DFT results

Q: What does r2SCAN give for RaPtSi3 (I4mm)?
A: The magnetic moment is 0.0 μB per atom.

Q: What does r2SCAN give for Pt₄Cu₃Ge (P4/mmm)?
A: The density is 15.63 g/cm³, the energy above competing phases is 121 meV/atom, the cohesive energy is 4.94 eV/atom and the states at Fermi level is 0.47 per eV per atom.

Task: estimate the r2SCAN result for the (101) surface of Sc(NH3)Cl3 (P-1).
Answer: surface energy 0.1 J/m²

Task: estimate the r²SCAN+rVV10 result for Cs₂Sr₃Cl₈ (C2/m).
Answer: density 2.67 g/cm³, energy above competing phases 80 meV/atom and cohesive energy 4.07 eV/atom